At the r2SCAN level, an O atom (bonded to 3 Ga and 1 Zn; to 2 Ga and 1 Zn without the defect; 3.37 Å from the defect) at an O vacancy with one H 2.1 Å away (charge -1; as H on metal; the missing O was bonded to 3 Ga; the metals nearest to the vacant site are Ga at 1.5 Å, Ga at 1.7 Å, Ga at 2.5 Å, Ga at 3.5 Å and Zn at 3.5 Å) in amorphous Ga-Zn oxide (Ga:Zn = 5:1) (remark: not checked against measurements; a learned potential made the glass; metals trap two of the electrons; without the cell's charged background, about 0.2 eV higher per unit of positive charge; with the core hole its sign may differ) shows an initial-state ΔBE(O 1s) vs. the O mean in the defect-free film of 0.27 eV and a defect-induced initial-state shift in the O 1s binding energy of the same atom of 0.23 eV.

At the r2SCAN level, an O atom (bonded to 1 In and 2 Ga; 2.34 Å from the defect) at an O vacancy holding one H (charge -1; as H on metal; the missing O was bonded to 2 In and 2 Ga; nearest metals In at 1.6 Å, In at 2.1 Å, Ga at 2.2 Å, Ga at 2.3 Å and Zn at 3.4 Å) in amorphous In-Ga-Zn oxide (In:Ga:Zn = 2:3:1) (remark: not checked against measurements; a learned potential made the glass; metals trap two of the electrons, and in HSE06 such forms are almost never as stable as charge +1; without the cell's charged background, about 0.2 eV higher per unit of positive charge; with the core hole its sign may differ) shows an initial-state ΔBE(O 1s) vs. the O mean in the defect-free film of -0.48 eV and a defect-induced initial-state shift in the O 1s binding energy of the same atom of 0.05 eV.

According to r2SCAN, an O atom (bonded to 2 Ga; 3.30 Å from the defect) at an O vacancy holding one H (charge +1; as H on metal; the missing O was bonded to 3 Ga; nearest metals Ga at 1.9 Å, Ga at 2.3 Å, Ga at 2.7 Å, Ga at 2.9 Å and Ga at 2.9 Å) in amorphous In-Ga-O with In:Ga = 1:2 (remark: not checked against measurements; a learned potential made the glass; without the cell's charged background, about 0.2 eV higher per unit of positive charge; with the core hole its sign may differ) has an initial-state ΔBE(O 1s) vs. the O mean in the defect-free film of -0.87 eV and a defect-induced initial-state shift in the O 1s binding energy of the same atom of -0.05 eV.

According to r2SCAN, an O atom (bonded to 2 In and 2 Zn; 3.35 Å from the defect) at an O vacancy (charge 0; the missing O was bonded to 4 In; nearest metals In at 2.0 Å, In at 2.0 Å, In at 2.5 Å, In at 2.6 Å and In at 3.3 Å) in amorphous In-Zn oxide (In:Zn = 2:1) (remark: not checked against measurements; a learned potential made the glass; it may ionize in a larger cell; includes a lasting rearrangement of the glass; with the core hole its sign may differ) has an initial-state ΔBE(O 1s) vs. the O mean in the defect-free film of -0.06 eV and a defect-induced initial-state shift in the O 1s binding energy of the same atom of 0.30 eV.

At the r2SCAN level, an O atom (bonded to 1 Ga and 2 Zn; 3.36 Å from the defect) at an O vacancy (charge +2; the missing O was bonded to 1 Ga and 3 Zn; nearest metals Ga at 2.1 Å, Zn at 2.3 Å, Zn at 2.4 Å, Zn at 2.5 Å and Zn at 3.2 Å) in amorphous Ga-Zn-O with Ga:Zn = 1:2 (remark: not checked against measurements; a learned potential made the glass; without the cell's charged background, about 0.2 eV higher per unit of positive charge; with the core hole its sign may differ) shows an initial-state ΔBE(O 1s) vs. the O mean in the defect-free film of 0.25 eV and a defect-induced initial-state shift in the O 1s binding energy of the same atom of 0.33 eV.

At the r2SCAN level, an O atom (bonded to 3 In and 1 Ga; 2.58 Å from the defect) at an O vacancy with one H 3.6 Å away (charge -1; as H on metal; the missing O was bonded to 3 In; the metals nearest to the vacant site are Ga at 1.7 Å, In at 1.7 Å, In at 2.3 Å, In at 3.1 Å and In at 3.1 Å) in amorphous multicomponent oxide with In, Ga and Zn cations in a mole ratio of 3:1:1 (remark: not checked against measurements; a learned potential made the glass; it may ionize in a larger cell; metals trap two of the electrons, and in HSE06 such forms are almost never as stable as charge +1; without the cell's charged background, about 0.2 eV higher per unit of positive charge; with the core hole its sign may differ) shows an initial-state ΔBE(O 1s) vs. the O mean in the defect-free film of 0.22 eV and a defect-induced initial-state shift in the O 1s binding energy of the same atom of -0.05 eV.

According to r2SCAN, an O atom (bonded to 1 In and 2 Ga; to 2 In and 2 Ga without the defect; 3.36 Å from the defect) at an O vacancy holding one H (charge -1; as H on metal; the missing O was bonded to 3 In and 1 Zn; nearest metals In at 1.7 Å, Zn at 1.7 Å, In at 2.1 Å, In at 2.5 Å and Ga at 3.6 Å) in amorphous InGaZnO4 (remark: not checked against measurements; a learned potential made the glass; it may ionize in a larger cell; metals trap two of the electrons, and in HSE06 such forms are almost never as stable as charge +1; without the cell's charged background, about 0.2 eV higher per unit of positive charge; with the core hole its sign may differ) has an initial-state ΔBE(O 1s) vs. the O mean in the defect-free film of -0.01 eV and a defect-induced initial-state shift in the O 1s binding energy of the same atom of -0.15 eV.

At the r2SCAN level, an O atom (bonded to 4 In; 3.21 Å from the defect) at two interstitial H from a split H2 (charge 0; as one H on metal and a hydroxyl; the metals nearest to either H are In at 1.7 Å, In at 2.7 Å, In at 2.8 Å, In at 2.9 Å and In at 3.2 Å) in amorphous In2O3 (remark: not checked against measurements; a learned potential made the glass; includes a lasting rearrangement of the glass; with the core hole its sign may differ) shows an initial-state ΔBE(O 1s) vs. the O mean in the defect-free film of -0.03 eV and a defect-induced initial-state shift in the O 1s binding energy of the same atom of 0.15 eV.

According to r2SCAN, an O atom (bonded to 2 In and 2 Zn; 3.91 Å from the defect) at interstitial H (charge -1; as H on metal; nearest metals Zn at 1.6 Å, In at 2.0 Å, In at 3.3 Å, In at 3.3 Å and Zn at 3.4 Å) in amorphous multicomponent oxide with In, Ga and Zn cations in a mole ratio of 5:1:6 (remark: not checked against measurements; a learned potential made the glass; usually not the lowest form at this charge; without the cell's charged background, about 0.2 eV higher per unit of positive charge; with the core hole its sign may differ) has an initial-state ΔBE(O 1s) vs. the O mean in the defect-free film of -0.14 eV and a defect-induced initial-state shift in the O 1s binding energy of the same atom of 0.02 eV.

According to r2SCAN, an O atom (bonded to 3 In and 1 Zn; 2.93 Å from the defect) at an O vacancy holding one H (charge +1; as H on metal; the missing O was bonded to 2 In and 2 Zn; nearest metals Zn at 1.9 Å, In at 2.1 Å, Zn at 2.6 Å, In at 3.0 Å and In at 3.6 Å) in amorphous In-Zn-O with In:Zn = 1:1 (remark: not checked against measurements; a learned potential made the glass; without the cell's charged background, about 0.2 eV higher per unit of positive charge; with the core hole its sign may differ) has an initial-state ΔBE(O 1s) vs. the O mean in the defect-free film of 0.01 eV and a defect-induced initial-state shift in the O 1s binding energy of the same atom of 0.03 eV.

At the r2SCAN level, an O atom (bonded to 3 In and 1 Ga; 3.56 Å from the defect) at an O vacancy holding one H (charge +1; as H on metal; the missing O was bonded to 3 In and 1 Ga; nearest metals Ga at 1.8 Å, In at 2.2 Å, In at 2.3 Å, In at 2.8 Å and Ga at 3.4 Å) in amorphous In-Ga oxide (In:Ga = 3:1) (remark: not checked against measurements; a learned potential made the glass; without the cell's charged background, about 0.2 eV higher per unit of positive charge; with the core hole its sign may differ) shows an initial-state ΔBE(O 1s) vs. the O mean in the defect-free film of 0.81 eV and a defect-induced initial-state shift in the O 1s binding energy of the same atom of 0.08 eV.

According to r2SCAN, an O atom (bonded to 2 In, 1 Ga and 1 Zn; to 1 In, 1 Ga and 1 Zn without the defect; 3.89 Å from the defect) at interstitial H (charge -1; as a hydroxyl; nearest metals Zn at 2.4 Å, Zn at 2.5 Å, Ga at 2.5 Å, In at 2.8 Å and Ga at 3.0 Å) in amorphous In-Ga-Zn oxide (In:Ga:Zn = 2:1:3) (remark: not checked against measurements; a learned potential made the glass; metals trap two of the electrons, and in HSE06 such forms are almost never as stable as charge +1; includes a lasting rearrangement of the glass; without the cell's charged background, about 0.2 eV higher per unit of positive charge; with the core hole its sign may differ) has an initial-state ΔBE(O 1s) vs. the O mean in the defect-free film of 0.27 eV and a defect-induced initial-state shift in the O 1s binding energy of the same atom of 0.20 eV.

According to r2SCAN, an O atom (bonded to 4 In; 3.68 Å from the defect) at interstitial H (charge -1; as a hydroxyl; nearest metals Zn at 2.4 Å, Zn at 2.4 Å, Zn at 2.5 Å, In at 2.5 Å and In at 3.1 Å) in amorphous In-Zn oxide (In:Zn = 5:1) (remark: not checked against measurements; a learned potential made the glass; metals trap two of the electrons, and in HSE06 such forms are almost never as stable as charge +1; includes a lasting rearrangement of the glass; without the cell's charged background, about 0.2 eV higher per unit of positive charge; with the core hole its sign may differ) has an initial-state ΔBE(O 1s) vs. the O mean in the defect-free film of -0.57 eV and a defect-induced initial-state shift in the O 1s binding energy of the same atom of -0.54 eV.

At the r2SCAN level, an O atom (bonded to 1 In and 3 Ga; 3.63 Å from the defect) at interstitial H (charge -1; as a hydroxyl; nearest metals Ga at 2.3 Å, Ga at 2.6 Å, In at 2.7 Å, Ga at 2.8 Å and Ga at 3.1 Å) in amorphous In-Ga-O with In:Ga = 1:5 (remark: not checked against measurements; a learned potential made the glass; metals trap two of the electrons, and in HSE06 such forms are almost never as stable as charge +1; without the cell's charged background, about 0.2 eV higher per unit of positive charge; with the core hole its sign may differ) shows an initial-state ΔBE(O 1s) vs. the O mean in the defect-free film of 0.82 eV and a defect-induced initial-state shift in the O 1s binding energy of the same atom of 0.01 eV.

At the r2SCAN level, an O atom (bonded to 1 Ga and 3 Zn; 3.24 Å from the defect) at an O vacancy holding one H (charge +1; as H on metal; the missing O was bonded to 2 Ga and 1 Zn; nearest metals Ga at 1.6 Å, Ga at 2.0 Å, Zn at 2.5 Å, Zn at 3.1 Å and Zn at 3.3 Å) in amorphous Ga-Zn-O with Ga:Zn = 1:1 (remark: not checked against measurements; a learned potential made the glass; without the cell's charged background, about 0.2 eV higher per unit of positive charge; with the core hole its sign may differ) shows an initial-state ΔBE(O 1s) vs. the O mean in the defect-free film of 0.58 eV and a defect-induced initial-state shift in the O 1s binding energy of the same atom of 0.43 eV.

According to r2SCAN, an O atom (bonded to 2 Ga and 1 Zn; 2.73 Å from the defect) at an O vacancy holding one H (charge +1; as H on metal; the missing O was bonded to 2 Ga and 1 Zn; nearest metals Ga at 1.8 Å, Zn at 2.1 Å, Ga at 2.7 Å, Ga at 3.6 Å and Ga at 3.6 Å) in amorphous Ga-Zn oxide (Ga:Zn = 2:1) (remark: not checked against measurements; a learned potential made the glass; without the cell's charged background, about 0.2 eV higher per unit of positive charge; with the core hole its sign may differ) has an initial-state ΔBE(O 1s) vs. the O mean in the defect-free film of -0.17 eV and a defect-induced initial-state shift in the O 1s binding energy of the same atom of 0.07 eV.